Simulation summary

formula & symmetry & case & theory & remark & result \\
\hline
hexagonal Ni$_7$Cu$_2$ & P-62m & - & PBEsol+DMFT & - & largest lasting moment of a d shell in the paramagnet 0.325 μB; largest instantaneous moment of a d shell 1.038 μB; mass enhancement of the quasiparticles 2.281 \\
rhombohedral AgInS$_2$ & R-3m & - & RPA@r²SCAN & - & formation energy -0.59 eV/atom \\
trigonal Cs$_2$LiVI$_6$ & P-3m1 & +2% uniaxial strain along [0001] & HSE06 hybrid DFT & - & net magnetic moment 0.20 μB/atom \\
kotulskite (PdTe) & - & +2.25% shear strain between [1-100] and [0001] & optB88-vdW & without LO-TO splitting & highest zone-center phonon frequency 156 cm-1 \\
monoclinic SrCaFeN$_2$ & C2/m & -2.25% uniaxial strain along [100] & AK13 & - & calculated smallest direct gap 0.977 eV \\
tetragonal Y$_2$CoPt & P4/mmm & on the lattice of Y2CoNi & rSCAN & - & density of states within about 0.2 eV of the Fermi level 0.406 states/eV per atom; mean Fermi velocity 6.493 10⁵ m/s; spin polarisation near the Fermi level 34.82 %; largest spin moment on one atom 1.417 μB \\
rhombohedral HgSnSeTe & R3m & - & PET-OMat-S (machine-learned potential) & doubtful: it includes the strain energy of another functional's geometry & energy relative to the Amm2 structure -64.90 meV/atom \\
orthorhombic ordered Cs$_2$AgAs$_{0.5}$P$_{0.5}$ & Amm2 & - & HSE06 hybrid DFT & - & volume 36.7 Å³/atom \\
tetragonal Na$_2$ZnSiSe$_4$ & I-4 & - & PET-OMAD-S+D3(BJ) (machine-learned potential) & doubtful: it relaxed to a cell whose proportions differ from the given one's by over 8% & lowest optical phonon at the zone centre (negative if imaginary) 40.29 cm⁻¹ \\
rhombohedral NaLiTiTeO$_6$ & R3 & - & r2SCAN meta-GGA & doubtful & mean electron effective mass 1.19 m_e \\
monoclinic ordered In$_{0.375}$Ga$_{0.5}$Al$_{0.125}$P & Pm & - & DFT (PBEsol) & - & hole mass (harmonic mean over directions) 0.247 m_e; median energy of the optical transitions 4.120 eV \\
Zn5HgSe3Te3 & P3m1 & +2.25% shear strain between [11-20] and [1-100] & Stillinger-Weber (force field) & - & energy relative to the unstrained cell 1.163 meV/atom; shear stress 0.637 GPa \\